Calculated properties

1. clean InP(001)-2×4 with mixed dimers, reaction SiH4(g) → SiH3* + H* (dissociative adsorption; SiH3 goes to the P atom and H to the In atom) at the two atoms of one dimer (bare In and bare P), 2.77 nm² cell: r2SCAN+rVV10 zero-point vibrational contribution to the activation energy out of the adsorbed precursor state -0.04 eV, zero-point energy correction to the transition-state energy relative to the separated reactants 0.00 eV, ZPE contribution to the adsorption energy of the precursor state before reaction 0.04 eV, zero-point correction to ΔE_rxn, from the separated reactants to the product 0.00 eV
2. clean TiN(100) surface, ordered monolayer of the sulfonic acid C12H26O3S (R-SO3H → RSO3* + ½ H2, R = dodecyl), molecular coverage 4.48 nm⁻², 2 per periodic cell: optB88-vdW on rev-vdW-DF2 geometries (remark: not checked against measurements) ΔE_rxn per molecule (vs uncoated surface + gas, negative if favourable) -4.19 eV
3. reaction NbCp(CO)4(g) + 2 SiH4(g) → NbSi2(s) + 5/2 C2H2(g) + 4 CO(g) + 4 H2(g): CCSD(T) with measured sublimation enthalpies and rev-vdW-DF2's formation energy of the solid enthalpy change of the reaction at 298 K 4.73 eV
4. gaseous Mn(CO)4: r2SCAN-D4//PBE0-D3(BJ) (remark: a ground state's spin is unsure) energy of the quartet relative to the doublet 30.8 kJ/mol
5. amorphous InGaZnO4 of low density (5.24 g/cm³), Ga atom (bonded to 4 O at 1.79 to 1.89 Å), defect-free, quenched sample 3: HSE06 on r2SCAN geometries (remark: such values missed their lab check; a learned potential made the glass) ⁷¹Ga QCC (C_Q) 15.0 MHz
6. Br–W pair (neutral atoms, isolated), classical trajectories on the repulsive branch of the lowest potential curve found, at the stated c.m. energy: scalar-relativistic MP2 (remark: not checked against measurements) momentum-transfer cross section at 100 eV 4.89 Å², momentum-transfer cross section at 300 eV 3.14 Å², momentum-transfer cross section at 1000 eV 1.76 Å²
7. reaction AlI₃* + NiCl₂* → AlClI₃* + NiCl* on the Al/Ni-terminated NiAl(110) surface: RPBE//rev-vdW-DF2 (remark: close to its periodic image, so may depend on the cell's size; only an estimate, as no saddle converged; further bonds break past the saddle) activation energy relative to the separately adsorbed reactants 0.83 eV
8. monoclinic ZrO₂ (P2₁/c), Hᵢ, charge 0, spin 1/2, about C1 symmetry, nucleus: Zr with 7 O at 2.05 to 2.30 Å, 5.71 Å from the atom with the most spin: DD-PBE0 on HSE06 geometries (remark: hardly checked against measurements for such a metal; this charge is never the stable one; much of the isotropic part may be the PAW potential's error; the isotropic part is numerically unsure by about 3 MHz; the orbital term is left out, and may be large; the isotropic part lacks core polarization) ⁹¹Zr Fermi contact term A_iso -6.65 MHz
9. wurtzite GaN (P63mc), vacancy of Ga, charge -1, spin 1, about Cs symmetry, nucleus: Ga with 4 N at 1.86 to 1.97 Å, 3.87 Å from the atom with the most spin: HSE06 (remark: the isotropic part lacks core polarization) ⁶⁹Ga isotropic hyperfine coupling -6.83 MHz, anisotropic part (A∥ − a_iso)/2 of the ⁶⁹Ga hyperfine interaction 0.19 MHz
10. the reaction Ir(EtCp)(chd)* → Ir(cyclo[C(CHCH3)CHCHCHCH])(chd)* + H* on Ir(211), chd: 1,3-cyclohexadiene: harmonic transition-state theory on rev-vdW-DF2 (remark: this method missed its lab check on barriers; the saddle is mainly another motion than the bond's breaking) base-10 logarithm of the forward reaction rate constant in s⁻¹ at 200 °C 9.4, base-10 logarithm of the forward reaction rate constant in s⁻¹ at 300 °C 9.9, base-10 logarithm of the forward reaction rate constant in s⁻¹ at 400 °C 10.2, log10 of the reverse reaction rate per site in s⁻¹ at unit coverages and 300 °C -1.4, base-10 logarithm of the reactive sticking coefficient at 300 °C 0.0
11. α-cristobalite SiO2(101) with 4.9 single silanols per nm², Si atom (in C3H9O3Si; bonded to 3 C, and to O of the surface) of the adsorbed product of the step O-SiMe3* + O3 → O-SiMe2(CH2-OOOH)* (earlier: SiMe3(NMe2) binds at O-H and loses NMe2 as HNMe2), coverage 0.61 per nm²: HSE06 ΔSCF on r2SCAN+rVV10 geometries (remark: its lab check passed, but had no case like this; the product may have lower forms) EB(Si 2p3/2) (adsorbate-free surface E_vac = 0, calibrated to one experimental line) 106.74 eV, Si 2p3/2 core-level shift with respect to the substrate line -1.95 eV
12. SiBr₃⁺ + SiBr₃⁻ channel in electron-impact dissociation of gas-phase Si₂Br₆, parent molecule: hexabromodisilane: B2GP-PLYP-D3(BJ)//ωB97X-D3(BJ) (remark: not checked against measurements) thermochemical threshold at 0 K 7.68 eV
13. a-InGaZnO (In:Ga:Zn = 2:1:1), O atom (bonded to 1 In and 2 Zn; 3.70 Å from the defect) at an O vacancy holding one H (charge +1; as H on metal; the missing O was bonded to 3 In and 1 Zn; nearest metals In at 1.9 Å, In at 2.5 Å, Zn at 2.6 Å, In at 2.7 Å and In at 3.3 Å): r²SCAN (remark: not checked against measurements; a learned potential made the glass; includes a lasting rearrangement of the glass; without the cell's charged background, about 0.2 eV higher per unit of positive charge; with the core hole its sign may differ) initial-state O 1s binding energy relative to the average for oxygen in the defect-free film -0.52 eV, initial-state chemical shift of the O 1s XPS binding energy from the same atom's defect-free value -0.05 eV
14. Si(110) slab with H atoms on the remaining surface sites, band of the Si-H stretch of SiH bonded to Ge and two Si (one mode per cell) at the reacting site after the step SiH4(g) → SiH3* + H* (at two bonded surface atoms (bare Ge and bare Ge)), A_cell = 1.3 nm²: GGA-PBEsol (remark: the product may have lower forms) average length of the stretching bonds 1.508 Å
15. SiH₄ on OH/H-terminated Ge(100)-(2×1), one of each per dimer, with the OH groups all on one side of the dimer row, 0.78 intact molecules per nm²: RPBE-D3//r2SCAN+rVV10 (remark: not checked against measurements) E_ads (negative for stable adsorption) -0.26 eV
16. a single Mo adatom on Co(0001) under 3% of biaxial compression: RPBE (remark: not checked against measurements) activation energy for adatom hopping along the easiest direction 0.269 eV